Simulation summary

ScGe2SbS5 (P3m1) by rev-vdW-DF2 (remark: doubtful) → CBM effective mass 0.77 m₀
ordered NbBr₂.₅Cl₁.₅ (#8) by vdW-DF-cx → CBM effective mass 1.53 m₀